Ru(acac)2(CO)2 adsorbed on Ru(0001) precovered with 1.3 acac per nm², 1.59 nm² cell, acac: acetylacetonate
functional: rev-vdW-DF2
shortest bond from adsorbate Ru to surface Ru: 2.95 Å
shortest bond from adsorbate C to surface Ru: 2.04 Å
shortest bond from adsorbate O to surface Ru: 2.10 Å
longest C-C bond length within the adsorbate: 1.51 Å
longest Ru-O bond length within the adsorbate: 2.17 Å
longest C-O bond length within the adsorbate: 1.42 Å